## hexagonal TaSiC$_2$ (P6$_3$mc), biaxially strained by +1.2% in the (0001) plane
SevenNet-0 (machine-learned potential) results
remark: doubtful: it relaxed to a cell whose proportions differ from the given one's by over 8%
V/N: 12.1 Å³ per atom

## trigonal Bi$_2$Na$_3$PS$_6$ (P$\bar{3}$m1)
PBEsol results
V/N: 22.1 Å³ per atom